When Pb₄Zr₂TiSnO₁₂ (I4mm, No. 107) is calculated with PBE0 (remark: doubtful: it includes the strain energy of another functional's geometry), the ΔH_mix relative to Pb₂ZrTiO₆ (P4mm) and Pb₂ZrSnO₆ (P4mm) is 0.366 meV atom⁻¹.